Task: estimate the PET-OMat-S (machine-learned potential) result for a neutral Al-on-Ti antisite (site 1 of 2) in Ti2Ir2Co2ZnAl (P-4m2) (32-atom cell, from the pure elements).
Answer: energy of formation 0.23 eV

Q: What does r2SCAN+SOC give for a neutral Sn vacancy defect (VSn) in Ag4SnBi (F-43m, #216) (24-atom simulation cell, with respect to the elemental phases) (remark: doubtful: it includes the strain energy of another functional's geometry)?
A: The energy of formation is 0.16 eV.

Q: What does DFT-HSE06 give for a neutral Cu vacancy defect (VCu) in Cu2In3 (P-3m1, #164) (30-atom cell, In-rich growth conditions) (remark: doubtful: it includes the strain energy of another functional's geometry)?
A: The energy of formation is -0.16 eV.

Task: estimate the DFT-r2SCAN result for a neutral As self-interstitial (As_{i}) in In4Ga3PAs6 (P1, #1) (28-atom simulation cell, with respect to the elemental phases).
Answer: energy of formation 2.88 eV

Q: What does DFT-PBEsol give for a neutral H vacancy defect (VH) in NaMgIrH6 (F-43m, #216) (36-atom simulation cell, with respect to the elemental phases)?
A: The energy of formation is 1.64 eV.

Task: estimate the r2SCAN+D4 result for a neutral O vacancy (site 1 of 3) in Mg5ZnO6 (P-3m1) (48-atom cell, from the pure elements).
Answer: energy of formation 7.53 eV

Q: What does DFT-PBEsol give for a neutral Ga vacancy in In5Ga2Sn4 (C2/m) (33-atom cell, from the pure elements)?
A: The energy of formation is 0.12 eV.

Q: What does optB88-vdW give for a neutral Ta vacancy defect (VTa) (6-fold site) in Zr2Ta4C5Si (Pm, #6) (24-atom simulation cell, with respect to the elemental phases) (remark: doubtful: it includes the strain energy of another functional's geometry)?
A: The energy of formation is 4.93 eV.

Q: What does r2SCAN+SOC give for neutral antisite Sb on the Cu sublattice (SbCu) (site 1 of 11) in Cu11Sb3 (Pm, #6) (28-atom cell, Cu-rich growth conditions) (remark: doubtful: it includes the strain energy of another functional's geometry)?
A: The energy of formation is 1.58 eV.

Q: What does DFT-r2SCAN give for a neutral Ba vacancy defect (VBa) in BaPt3Ni2 (P6/mmm, #191) (36-atom simulation cell, with respect to the elemental phases)?
A: The energy of formation is 4.58 eV.

Task: estimate the DFT-PBEsol result for a neutral Si self-interstitial (Si_{i}) in ordered Sn0.25Ge0.125Si0.625 (P3m1, #156) (64-atom simulation cell, with respect to the elemental phases) (remark: doubtful).
Answer: energy of formation 1.71 eV

Q: What does MACE-MPA-0 (machine-learned potential) give for a neutral O interstitial (O_{i}) in LiAcSbH (P3m1, #156) (32-atom simulation cell, with respect to the elemental phases) (remark: doubtful)?
A: The energy of formation is -3.33 eV.